protolytic elimination of HCl from SiCl(CH3)3 + N2H4 to form Si(CH3)3(NHNH2) in the gas phase
functional: PW6B95-D3(BJ)//ωB97X-D3(BJ)
reaction enthalpy at 298 K: 56.5 kJ/mol

the gas-phase reaction Al(CH3CH(CH3)O)(CH3)2 + Si(NH2)4 → Al(CH3CH(CH3)O)(CH3)(NH2) + Si(CH3)(NH2)3, second reactant: a molecular model of an amino group; surface modeled: silicon nitride
functional: PBE0-D3(BJ)//ωB97X-D3(BJ)
remark: not checked against measurements; the pair has a much lower bound form, so the molecule may stay on the site instead
reaction enthalpy at 298 K: -20.0 kJ/mol

the gas-phase protolysis TaF5 + HI → TaF4I + HF
functional: PW6B95-D3(BJ)//ωB97X-D3(BJ)
remark: the same calculation in ωB97M-V missed its lab check on transition metals' reaction enthalpies
reaction enthalpy at 298 K: 43.9 kJ/mol

gas-phase reaction AlBrCl2 → AlBrCl + Cl
functional: ωB97M-V//PBE0-D3(BJ)
remark: not checked against measurements
reaction enthalpy at 298 K: 484.2 kJ/mol

gas-phase reaction RuI3 + SiH4 → RuHI2 + SiH3I
functional: ωB97M-V//PBE0-D3(BJ)
remark: not checked against measurements
reaction enthalpy at 298 K: -11.6 kJ/mol
Gibbs energy of reaction at 298 K and 1 bar: -17 kJ/mol
Gibbs energy of reaction at 500 K and 1 bar: -21 kJ/mol
Gibbs energy of reaction at 700 K and 1 bar: -27 kJ/mol

gas-phase reaction O3 → O2 + O
functional: ωB97M(2)//PBE0-D3(BJ)
remark: not checked against measurements
reaction enthalpy at 298 K: 73.6 kJ/mol

gas-phase reaction Al(CH3CH(CH2)CH3)2(CH3O) → Al(CH3O) + CH3CH(CH3)CH2CH2CH(CH3)CH3
functional: r²SCAN-D4//PBE0-D3(BJ)
remark: not checked against measurements
reaction enthalpy at 298 K: 96.7 kJ/mol

the gas-phase oxidative addition RhCp + SiH2Cl2 → RhH(SiHCl2)Cp
functional: PW6B95-D3(BJ)//ωB97X-D3(BJ)
remark: the same calculation in ωB97M-V missed its lab check on transition metals' reaction enthalpies
reaction enthalpy at 298 K: -208.4 kJ/mol

the gas-phase reaction cyclo[C(CH3)CH2CH2CH2CH] → cyclo[C(CH3)CHCH2CH2CH] + H
functional: ωB97M(2)//PBE0-D3(BJ)
remark: not checked against measurements
reaction enthalpy at 298 K: 358.7 kJ/mol

the gas-phase reaction Nb(OiPr)5 + NH3 → Nb(NH2)(OiPr)4 + iPrOH
functional: PBE0-D3(BJ)
remark: not checked against measurements
reaction enthalpy at 298 K: 49.0 kJ/mol
reaction entropy at 298 K and 1 bar: 30 J/(mol K)

gas-phase reaction Pt(CH3)2(cod) → Pt(cod) + C2H6, cod: 1,5-cyclooctadiene
functional: ωB97M(2)//PBE0-D3(BJ)
remark: not checked against measurements
reaction enthalpy at 298 K: 198.0 kJ/mol

the gas-phase reaction Ru(C6H6)(chd) → Ru(chd) + C6H6, chd: 1,3-cyclohexadiene
functional: rev-vdW-DF2//PBE0-D3(BJ)
remark: not checked against measurements
reaction enthalpy at 298 K: 303.4 kJ/mol

the gas-phase silylation Ta(CH3)3Cl2 + SiH4 → Ta(SiH3)(CH3)3Cl + HCl
functional: PBE0-D3(BJ)//ωB97X-D3(BJ)
remark: not checked against measurements
reaction enthalpy at 298 K: 169.8 kJ/mol

vapor-phase abstraction reaction of TaF5 with hydrogen atoms producing TaF4 and HF
functional: r²SCAN-D4//ωB97X-D3(BJ)
remark: the same calculation in ωB97M-V missed its lab check on transition metals' reaction enthalpies; strong spin-orbit coupling is left out
reaction enthalpy at 298 K: 30.0 kJ/mol

the gas-phase oxidative addition Ru(cod)(CO)2 + H2 → RuH2(cod)(CO)2, cod: 1,5-cyclooctadiene
functional: PBE0-D3(BJ)//ωB97X-D3(BJ)
remark: the same calculation in ωB97M-V missed its lab check on transition metals' reaction enthalpies
reaction enthalpy at 298 K: -84.1 kJ/mol

gas-phase reaction AlMe2(vinyl) → AlHMe2 + C2H2
functional: PBE0-D3(BJ)
remark: not checked against measurements
reaction enthalpy at 298 K: 203.5 kJ/mol
reaction entropy at 298 K and 1 bar: 134 J/(mol K)